At the r²SCAN level, Sc2CoPt [P4/mmm] shows a wavelength (dip in reflectance) of 540 nm and a reflectance (dip in reflectance) of 39 %. At the r²SCAN level, Tb2Rh3Si5 [C2/c] shows a states at the Fermi level of 0.38 per eV per atom.